Formula & Symmetry & System & Method & Remark & Result \\
\hline
Ti6Ga2C & Fm-3m & Si substituting for Ga, 1 in 8 & r²SCAN & doubtful & net spin moment of the cell 8.252 μB \\
Ag2Pt4Se3S3 & P3m1 & - & PET-OMat-S+D3(BJ) (machine-learned potential) & - & shear modulus (Hill average) 25.88 GPa; Young's modulus (Hill average) 69.95 GPa; highest zone-centre vibration of the computed cell 333.3 cm⁻¹; energy of mixing from Pt2AgSe3 and Pt2AgS3 in the P-3m1 structure 6.954 meV/atom; Poisson's ratio (Hill average) 0.351; longitudinal speed of sound in a polycrystal 3.404 km/s \\
Fe-Co compound Fe5Co & P4/mmm & neutral iron antisite on the cobalt site (Fe(Co)), supercell of 24 atoms & SCAN+rVV10 & - & density of states within about 0.4 eV of the Fermi level 0.705 states/eV per atom; spin polarisation near the Fermi level -24.42 %; net spin moment of the cell 58.93 μB; largest spin moment on one atom 2.667 μB \\
RbCuTe3 & C2/c & (001) surface, 7.7 Å film & r²SCAN & - & mean distance to the nearest neighbour 2.772 Å; distance between the film's outermost nuclei 6.584 Å; shortest distance between two atoms 2.512 Å \\